DFT results

1. ZrCo7Si8 [Pmmm]: DFT-PBEsol cell volume per atom 11.5 Å³/atom